First-principles data

[r2SCAN] Rb2GdF6 (P-62m, #189): volume = 16.8 Å3/atom
[r2SCAN] RbAlBP2O8(OH) (P2_1/c, #14): magnitude of the Al quadrupole coupling constant = 2.50 MHz, highest zero-field quadrupole resonance frequency of the Al nuclei = 0.677 MHz, electric field gradient Vzz at H = 4.33 ×10²¹ V/m², ηQ(H) = 0.07, magnitude of the H quadrupole coupling constant = 0.299 MHz, highest zero-field quadrupole resonance frequency of the H nuclei = 0.230 MHz
[r2SCAN] CuSe (F-43m, #216): dNN(Cu–Se) = 2.36 angstrom
[r2SCAN+rVV10] RbCaTmBr6 (P-31c, #163): density-of-states mass of conduction electrons = 8.2 m₀, CB effective density of states at room temperature = 5.9e+20 cm⁻³, energy offset of the second conduction band from the first = 0.00 eV, effective mass (holes) = 4.9 m₀, mdh* = 10 m₀, NV (300 K) = 8.3e+20 cm⁻³